Q: What does AM05 give for Ta2WMoAl12 (Pmmm) (remark: doubtful)?
A: The electronic DOS in a window of about ±0.4 eV centered on the Fermi energy is 0.375 states/eV per atom.

Task: estimate the DFT-r2SCAN result for a neutral W-on-Nb antisite defect (WNb) in Nb1 W3 (Cmmm) (36-atom cell).
Answer: electronic DOS in a window of about ±0.4 eV centered on the Fermi energy 0.421 states/eV per atom

Task: estimate the DFT-PBEsol result for Te substituting for P (next to 1 Al and 3 In) in In2AlP2Sb (P3m1) (1 in 8).
Answer: electronic DOS in a window of about ±0.4 eV centered on the Fermi energy 0.179 states/eV per atom

Task: estimate the DFT-r2SCAN result for Hf1 N2 Ta1 (P-6).
Answer: electronic DOS in a window of about ±0.4 eV centered on the Fermi energy 0.333 states/eV per atom

Task: estimate the PBE+D3(BJ) result for a neutral Ti vacancy defect (VTi) in beta-titanium trichloride (24-atom cell) (remark: doubtful: the average over energy may be far from the value at the Fermi level itself, and can even change the other way).
Answer: electronic DOS in a window of about ±0.4 eV centered on the Fermi energy 0.107 states/eV per atom

Task: estimate the DFT-PBE result for a neutral Si vacancy defect (VSi) (site 1 of 4) in Ca3 La1 Si8 (P-4m2) (24-atom cell).
Answer: electronic DOS in a window of about ±0.4 eV centered on the Fermi energy 0.322 states/eV per atom

Task: estimate the DFT-PBEsol result for a neutral Y vacancy defect (VY) in Rh2 Y1 (Fd-3m) (24-atom cell).
Answer: electronic DOS in a window of about ±0.4 eV centered on the Fermi energy 0.776 states/eV per atom

Task: estimate the DFT-r2SCAN result for Ge3 Y1 (C2/c).
Answer: electronic DOS in a window of about ±0.4 eV centered on the Fermi energy 0.308 states/eV per atom

Task: estimate the vdW-DF-C09 result for N substituting for S (site 2 of 3) in Ti5S8 (C2/m) (1 in 16).
Answer: electronic DOS in a window of about ±0.4 eV centered on the Fermi energy 0.500 states/eV per atom

Task: estimate the DFT-PBE result for shandite-type Ni3Sn2S2 (remark: doubtful).
Answer: electronic DOS in a window of about ±0.4 eV centered on the Fermi energy 0.473 states/eV per atom

Task: estimate the rSCAN result for Hf at the Ti position (HfTi) in N5 Nb3 Ti2 (P-6m2) (25% Hf).
Answer: electronic DOS in a window of about ±0.4 eV centered on the Fermi energy 0.416 states/eV per atom

Q: What does DFT-PBEsol give for Ba1 Ni1 S2 (P4/nmm)?
A: The electronic DOS in a window of about ±0.4 eV centered on the Fermi energy is 0.526 states/eV per atom.